First-principles data

Crystal & Space group & Case & Method & Remark & Magnetic moment per atom [Bohr magnetons per atom] \\
\hline
MnAu$_2$Zn & Fm$\bar{3}$m & (110) facet, thickness t = 8.9 Å & WC & - & 1.06 \\
PdNi$_4$Cu$_4$ & I4/mmm & (001) facet, thickness t = 5.3 Å & r2SCAN & - & 0.33 \\
Mn3Sn & P63/mmc & (0001) surface, 6.4 Å film & LDA & - & 1.19 \\
FeRh$_4$ & I4/mmm & - & BEEF-vdW & not the ground state & 0.58 \\
BaNd$_2$CoO$_5$ & Immm & (100) facet, thickness t = 3.7 Å & r2SCAN & - & 1.00 \\
VFe$_2$Pt$_3$ & - & (110) surface slab, approximately 8 Å in thickness, {110}-oriented with respect to the parent tetragonal axes & PBEsol & doubtful & 0.92 \\
Y$_2$CoAg & P4/mmm & - & PBEsol & doubtful & 0.12 \\
FePtNi$_6$ & P$\bar{6}$m2 & - & PBEsol & - & 0.86 \\
CoPt$_2$Ni$_9$ & P$\bar{3}$m1 & - & PBEsol & - & 0.68 \\
MgMnGe & P4/nmm & (100) facet, thickness t = 5.7 Å & r2SCAN & - & 1.09 \\
Ir2O2F3 & - & (001) film, about 11 Å thick (on the ordered crystal's own axes), with Cl for the outermost F & LDA & - & 0.06 \\
Co$_5$Pt$_6$Cu & Cmmm & - & r2SCAN & - & 1.06 \\